Calculated properties

Compound, Symmetry, System, Theory, Remark, Result
the gas-phase dissociative ionization e⁻ + HfCpBr3 → HfCpBr2⁺ + Br + 2 e⁻, -, -, ωB97M-V//ωB97X-D3(BJ), not checked against measurements, thermochemical threshold energy at 0 K 10.95 eV
vacuum-separated HfO2 (110) slab containing 6 cation planes and constructed from the tetragonal structure (space group P42/nmc), -, "Miller indices referred to a 3.6 × 3.6 × 5.2 Å cell, 1 HCl adsorbed per 26 Å² surface cell on each side", r2SCAN+rVV10, "not checked against measurements; the film left that phase as it relaxed, and what it became depends on the search", "mean cation Bader charge in cation layer 1 (counted from the surface, mean of both faces) 2.61 e; mean cation Bader charge in cation layer 2 (counted from the surface, mean of both faces) 2.65 e; mean cation Bader charge in cation layer 3 (counted from the surface, mean of both faces) 2.65 e"
reaction SiClN(C(CH3)(NCH3))(CH3)* → Me-amd* + SiCl* on Sc/Si-terminated ScSi(010) (axes c < a < b), -, "Me-amd: N,N'-dimethylacetamidinate", r2SCAN+rVV10//rev-vdW-DF2, not checked against measurements; the program warned about an electronic state; a bond is so stretched that an adsorbate may be little more than its pieces, reaction energy (each species adsorbed separately) -1.14 eV
non-crystalline Ga-Zn oxide of metal composition Ga:Zn = 1:5, -, "Zn atom (with a share of the trapped electrons; neighbours O at 1.89, 2.00 and 2.20 Å; nearest metal Ga at 2.35 Å; 4.73 Å from the defect) at interstitial H (charge -1; as a hydroxyl; nearest metals Zn at 2.4 Å, Zn at 2.4 Å, Zn at 2.4 Å, Ga at 2.9 Å and Zn at 2.9 Å)", r²SCAN, "a learned potential made the glass; metals trap two of the electrons, and in HSE06 such forms are almost never as stable as charge +1", gain of s electrons in the atom's sphere (relative to the same atom without the defect) 0.08
Al3Zr, I4/mmm, "W on Zr's site, D023 structure", RPBE + defect scattering theory, not checked against measurements, residual resistivity in the dilute limit (averaged over directions) 15.4 μΩ cm per at.%
glassy InGaZnO4, -, "H atom (neighbours In at 1.78 Å (which has 4 O), In at 2.03 Å (5 O); nearest O at 2.47 and 2.73 Å) at an O vacancy holding one H (charge +1; as H on metal; the missing O was bonded to 3 In; nearest metals In at 2.0 Å, In at 2.1 Å, In at 2.3 Å, Zn at 3.1 Å and In at 3.1 Å)", HSE06 on r2SCAN geometries, "such values missed their lab check, which had only other elements; a learned potential made the glass", quadrupole coupling C_Q of ²H 0.064 MHz; field-gradient asymmetry η 0.23
Ru_Co substitutional defect at the Σ11 (113) symmetric [1-10]-tilt grain boundary in fluorite CoSi2, -, "solute at the Co site with the most free volume, 1 atom per 0.94 nm²", r²SCAN, not checked against measurements, segregation energy from a substitutional site in bulk CoSi2 (negative if bound) -1.47 eV
non-crystalline Ga-Zn oxide of metal composition Ga:Zn = 1:1, -, "O vacancy (charge +1; the missing O was bonded to 2 Ga and 2 Zn; nearest metals Ga at 1.7 Å, Zn at 2.0 Å, Ga at 2.5 Å, Zn at 2.7 Å and Zn at 2.9 Å)", r²SCAN, not checked against measurements; a learned potential made the glass; this form is never the stable one in HSE06, "standard deviation of the whole ESR pattern from In, Ga and H hyperfine splittings 74.2 mT; standard deviation of the whole ESR pattern from In, Ga and H hyperfine splittings (without the nucleus that adds most) 5.0 mT; participation ratio of the spin (as a share of a cell of about 160 atoms) 0.042"
gas-phase reaction Al(tBu)3 → Al(tBu)2 + tBu, -, -, PBE0-D3(BJ), not checked against measurements, bond dissociation enthalpy at 298 K 254.9 kJ/mol; reaction entropy at 298 K and 1 bar 218 J/(mol K)
wurtzite Al0.75Sc0.25N with Ca on 8.33% of the cation sites and Hf on 8.33% of the cation sites, -, "stress-free, one quasi-random Al28Sc12Hf4Ca4N48 cell", LDA, -, longitudinal sound speed along c at open circuit 7.50 km/s
aqueous oxidation of the Si-Si bond of Si(SiH3)(CH3)(OH)-SiH3 (a cluster model of silicon with carbon) by HO2⁻, -, "extra explicit H2O: 3, etchant: 1 mol/L, reaction type: multistep oxidation", ωB97M-V/C-PCM//B3LYP-D4, this method missed its lab check; the change with temperature is unreliable, "log10 of the Eyring rate per bond in s⁻¹ (80 °C, 1 mol/L of etchant) 7.1"
Hf1 O4 Zr1, Cmmm, Si(i) center, HSE06, a lower state may be missing; the host's gap may be too narrow; this method missed its lab check, transition level above valence band (+4/+2) 4.20 eV; transition level below conduction band (+4/+2) 1.11 eV
the gas-phase reaction GaH2(CF3) → GaH2 + CF3, -, -, a collision-limit estimate on ωB97M(2)//PBE0-D3(BJ), not checked against measurements, log10 of an upper bound on the high-pressure rate constant in s⁻¹ (200 °C) -16.9; log10 of an upper bound on the high-pressure rate constant in s⁻¹ (300 °C) -10.9; log10 of an upper bound on the high-pressure rate constant in s⁻¹ (400 °C) -6.7
aqueous deprotonation reaction [CrCl2(H2O)4]⁺ → [CrCl2(OH)(H2O)3] + H⁺, -, -, ωB97M-V/C-PCM//B3LYP-D4 with no outer waters and a literature proton hydration energy, the same calculation in ωB97M-V/SMD missed its lab check, pKa at 25 °C -0.7
beta-Si3N4, -, Ba(Si) center, r2SCAN with HSE06 band edges, a further charge may be stable, highest stable charge 0.00 e; lowest stable charge -2 e
wurtzite AlN with 12.5% Zn and 12.5% Hf on the cation sublattice, -, "zero external stress, random alloy modelled by one Al36Zn6Hf6N48 SQS, no domain walls", r2SCAN+rVV10, -, clamped-ion piezoelectric constant e33 -0.53 C/m²; internal-strain part of the piezoelectric constant e33 2.73 C/m²; clamped-ion elastic constant C33 426 GPa
Zn, P63/mmc, slip by 1/3[2-1-10] on (0001), r²SCAN, -, slip vector length 2.604 Å
ferroelectric LiNbO3, -, Cu(Li) center, HSE06, less sure for a partly filled d or f shell; a charge may not be stable; the carriers may be the host's own; the host's gap is unsure; this method missed its lab check, transition level above valence band (+4/+3) 0.22 eV; transition level below conduction band (+4/+3) 5.01 eV; transition level above valence band (+3/+2) 0.36 eV; transition level below conduction band (+3/+2) 4.87 eV
substitutional Ga on the S site in freestanding 2H-WS2 monolayer, -, -, HSE06, such values missed their lab check, transition level above valence band (+1/0) 0.77 eV; transition level below conduction band (+1/0) 1.59 eV; transition level relative to the vacuum level (+1/0) -5.34 eV; transition level above valence band (0/-1) 1.81 eV; transition level below conduction band (0/-1) 0.55 eV; transition level relative to the vacuum level (0/-1) -4.30 eV
hydrolytic B-O cleavage of B(OH)2-OSi(OH)3 (a cluster representing borosilicate glass) by aqueous acid (H3O⁺), -, "1 further explicit water, etchant at 1 mol/L, associative path", B3LYP-D4/C-PCM, "this method missed its lab check; with so few waters the separated reactants lie too high, so the etchant seems too reactive", Gibbs energy rise at 25 °C (between the two points that set ωB97M-V's barrier) 73.1 kJ/mol
Lu-doped wurtzite GaN with Lu on 33.3% of cation sites, -, "fully relaxed Ga32Lu16N48 supercell, one special quasi-random structure", LDA, not checked against measurements, lattice constant a 3.327 Å; lattice constant c 5.216 Å
a shorted capacitor of tetragonal (P4mm) PbZr0.5Ti0.5O3 (001) between O-ended RuO2(101) electrodes, -, "11 cation planes thick, ending in PbO, ordered alloy, rutile RuO2 strained to fit the film, single domain", TASK on r2SCAN+rVV10 geometries, the same calculation in HSE06 missed its lab check; the electrode is strained by up to 5.5%; an interface reacted, electron barrier (interface that the polarization points away from) 2.32 eV; electron barrier (interface that the polarization points toward) 1.26 eV; hole barrier (interface that the polarization points away from) 1.10 eV; hole barrier (interface that the polarization points toward) 2.16 eV
Cl atom loss from gaseous HfHCl2 to form HfHCl, -, -, r2SCAN-D4//ωB97X-D3(BJ), not checked against measurements, bond dissociation energy at 0 K 5.54 eV
Ca1 Ge2 Rh2, I4/mmm, relaxed using the r2SCAN functional, r2SCAN + SOC + Boltzmann transport with a constant mean free path, the same calculation in r2SCAN missed its lab check; the mean Hall coefficient's sign depends on the scattering that is assumed, ordinary weak-field Hall coefficient at 295 K (negative if electron-like) (field along a) 2.56 ×10⁻¹⁰ m³/C; ordinary weak-field Hall coefficient at 295 K (negative if electron-like) (field along c) -5.45 ×10⁻¹⁰ m³/C; ordinary weak-field Hall coefficient at 295 K (negative if electron-like) (averaged over directions) -0.109 ×10⁻¹⁰ m³/C
reaction EtCpH* → (EtCp)* + H* on Si-terminated NiSi2(111), -, EtCpH: 1-ethylcyclopentadiene, harmonic transition-state theory on RPBE//rev-vdW-DF2, -, "log10 of the forward rate constant in s⁻¹ (200 °C) 5.9; log10 of the forward rate constant in s⁻¹ (300 °C) 7.4; log10 of the forward rate constant in s⁻¹ (400 °C) 8.4; log10 of the backward rate constant in s⁻¹ (300 °C, per site at unit coverages) 5.9; log10 of the reaction probability per collision from the gas (300 °C) -10.2"
Au1 Ba1, Pnma, "structure optimized with r2SCAN, axes chosen so that a > c > b", HSE06, -, mean Fermi velocity 5.01 ×10⁵ m/s
a C vacancy near the interface of SiO2 on the polar faces of 4H-SiC, -, "1.3 Å into the 4H-SiC from interface 1, the Si face, (0001), of 4H-SiC against SiO2, at a site bonded to 4 Si, Fermi level at the VBM of 4H-SiC, against graphite", HSE06, one site in one model; the defect moves or rebonds away from this site; not checked against measurements, formation energy (charge +2) 1.53 eV; formation energy (charge +1) 3.02 eV
180° ferroelectric domain wall lying in the (11-20) plane of wurtzite ZnO, -, "armchair inversion domain wall, biaxial strain of +1% normal to the polar axis", HSE06 on r2SCAN+rVV10 geometries, not checked against measurements; small changes of the gap are unreliable, "calculated band gap (of a single domain, on the supercell's k-mesh) 2.52 eV; calculated band gap (with the walls, on the supercell's k-mesh) 2.53 eV; valence band edge relative to a single domain's 0.02 eV; conduction band edge relative to a single domain's 0.03 eV"
interstitial H near the a-HfO2/a-In3GaZn2O8 interface, -, "site in a-In3GaZn2O8 at 3.0 Å from interface no. 1, bound to 1 O in the +1 state and to 1 Ga plus 1 In in the -1 state", HISS, one site in one model; one charge is only metastable; the glass itself may hold the carrier; the same calculation in HSE06 missed its lab check, transition level above valence band of amorphous In3GaZn2O8 (+1/-1) 3.91 eV
individual F atom on the (110) surface of Mo, -, -, r2SCAN+rVV10, this method missed its lab check on barriers, hopping diffusion barrier in the easiest direction 0.062 eV; hopping diffusion barrier in the second easiest direction 0.290 eV
ZrSi2-type LuGe2, -, "r²SCAN meta-GGA geometry, axes labelled b, a, c from longest to shortest", r²SCAN, -, ballistic conductance per area (across the (001) plane) 0.717 ×10¹⁵ S/m²; ballistic conductance per area (across the (100) plane) 0.611 ×10¹⁵ S/m²; ballistic conductance per area (across the (010) plane) 0.389 ×10¹⁵ S/m²; ballistic conductance per area (across the (110) plane) 0.604 ×10¹⁵ S/m²; ballistic conductance per area (across the (101) plane) 0.640 ×10¹⁵ S/m²; ballistic conductance per area (across the (011) plane) 0.706 ×10¹⁵ S/m²
"Si(100)-(2×1), with one F on each dimer atom", -, "etch step (*O)2(*SiF)SiF + F(g) → (*O)(*SiF)SiF2 + *O• (F• breaking the Si-O back bond, from the Si side; O inserted in two of its back bonds), 1.18 nm² cell", HSE06-D3(BJ)//r2SCAN+rVV10, this method missed its lab check on barriers; a barrierless path may exist; its electronic state is in doubt; semilocal DFT tends to lower or remove radicals' barriers; the saddle covers only a later part of the step, activation barrier (from the start of the path) -0.09 eV; transition-state energy (relative to the separated reactants) -2.64 eV; overall barrier (largest rise from any state to a later one) 0.00 eV